Computed values

HSE06+SOC run on substitutional In on Si site 4 of plane 3, with 4 Si nearest neighbors, in sample 14 of an amorphous Ti0.50Si0.50 contact to Si finished: segregation energy from the bulk = -1.30 eV, shift of the electron barrier = 0.219 eV
HSE06+SOC run on substitutional Ga on Si site 4 (1 Ti and 4 Si neighbors) in layer 2 of the a-Ti0.33Si0.67/Si interface (sample 2) finished: segregation energy from the bulk = -1.30 eV, shift of the electron barrier = 0.259 eV
r2SCAN (VASP, relaxed) run on substitutional Se on Si site 1 of plane 2, with 4 Si nearest neighbors, in sample 1 of an amorphous Ti0.50Si0.50 contact to Si finished: segregation energy from the bulk = -1.15 eV, shift of the electron barrier = -0.146 eV, volume added by the dopant = 7.21 Å³
PET-MAD (a learned potential, unrelaxed) run on As-doped a-Ti0.50(Si,Ge)0.50/Si0.5Ge0.5 contact sample 7 (dopant on Si site 1, plane 3, coordination: 3 Ge + 1 Si) finished: segregation energy from the bulk = -0.188 eV
r2SCAN (VASP, relaxed) run on Se_Si on the film side of the a-Ti0.50(Si,Ge)0.50/Si0.5Ge0.5 interface (sample 21, site 5, coordination: 7 Ti + 1 Ge) finished: segregation energy from the bulk = -2.66 eV, shift of the electron barrier = 0.115 eV, volume added by the dopant = 8.21 Å³
PET-MAD (a learned potential, unrelaxed) run on S for Ge in plane 2 (site 3, with 2 Ti, 3 Ge and 1 Si as neighbours) at a contact of amorphous Ti0.62(Si,Ge)0.38 on Si0.5Ge0.5, sample 3 finished: segregation energy from the bulk = -1.73 eV
r2SCAN (VASP, relaxed) run on substitutional S on Si site 3 (4 Ti and 3 Si neighbors) in layer 1 of the a-Ti0.50Si0.50/Si interface (sample 26) finished: segregation energy from the bulk = -2.73 eV, shift of the electron barrier = 0.114 eV, volume added by the dopant = 5.48 Å³
r2SCAN (VASP, relaxed) run on P-doped a-Ti0.33(Si,Ge)0.67/Si0.5Ge0.5 contact sample 4 (dopant on Si site 1, plane 3, coordination: 3 Ge + 1 Si) finished: segregation energy from the bulk = -0.475 eV, shift of the electron barrier = -0.403 eV, volume added by the dopant = -0.580 Å³
HSE06 (VASP, unrelaxed) run on gallium in place of germanium at site 13, coordinated to 8 Ti and 1 Si, inside the amorphous Ti0.50(Si,Ge)0.50 layer contacting the Si0.5Ge0.5 substrate (sample 3) finished: segregation energy from the bulk = -0.305 eV, shift of the electron barrier = -0.0215 eV
r2SCAN (VASP, relaxed) run on B_Ge on the film side of the a-Ti0.50(Si,Ge)0.50/Si0.5Ge0.5 contact (sample 1, site 1, neighbors: 1 Ti + 3 Ge + 1 Si) finished: segregation energy from the bulk = -0.114 eV, shift of the electron barrier = 0.258 eV, volume added by the dopant = -12.9 Å³
r2SCAN (VASP, relaxed) run on Sn for Si in the film (site 3, with 5 Ti and 2 Si as neighbours) at a contact of amorphous Ti0.50Si0.50 on Si, sample 23 finished: segregation energy from the bulk = -0.427 eV, shift of the electron barrier = -0.0485 eV, volume added by the dopant = 4.16 Å³
r2SCAN (VASP, relaxed) run on B for Si in plane 3 (site 2, with 4 Si as neighbours) at a contact of amorphous Ti0.50Si0.50 on Si, sample 10 finished: segregation energy from the bulk = -0.295 eV, shift of the electron barrier = 0.578 eV, volume added by the dopant = -9.72 Å³